Simulation summary

| Compound | System | Functional | Hf 6s component of the MO emptied upon vertical ionization [%] | Hf 5d component of the MO emptied upon vertical ionization [%] | Proportion of the orbital vacated on vertical ionisation lying outside the occupied shells of the free atoms [%] | rms radius of the orbital vacated by ionization without geometry relaxation [Å] |
|---|---|---|---|---|---|---|
| gaseous Hf(NMe2)(OH) | name: (dimethylamido)(hydroxo)hafnium | ωB97M-V//ωB97X-D3(BJ) | 65 | 28 | 5 | 1.9 |